Simulation summary

Calculations on SrCaNiGa (No. 160) with r2SCAN+rVV10 (remark: metallic, and in good metals electrons carry most of the heat) yield an electronic thermal conductivity by Wiedemann Franz at 300 K (r2SCAN) of 27 W/(m K), a bulk over shear modulus of 6.52, a transverse sound speed of 1.08 km/s, a mean sound speed of 1.22 km/s, a Debye temperature of 119 K and a minimum lattice thermal conductivity of 0.30 W/(m K).
Calculations on La2AuZnSi2 (No. 187) with r²SCAN (remark: metallic, and in good metals electrons carry most of the heat) yield an electronic thermal conductivity by Wiedemann Franz at 300 K of 6.6 W/(m K), a bulk over shear modulus of 1.81, a longitudinal sound speed of 4.58 km/s, a transverse sound speed of 2.58 km/s, a mean sound speed of 2.87 km/s, a Debye temperature of 300 K and a minimum lattice thermal conductivity of 0.67 W/(m K).
With r²SCAN, we obtain for Y2NiP (No. 38) (remark: metallic, and in good metals electrons carry most of the heat) an electronic thermal conductivity by Wiedemann Franz at 300 K of 12 W/(m K), a bulk over shear modulus of 1.70, a longitudinal sound speed of 5.53 km/s, a transverse sound speed of 3.18 km/s, a mean sound speed of 3.53 km/s, a Debye temperature of 385 K and a minimum lattice thermal conductivity of 0.89 W/(m K).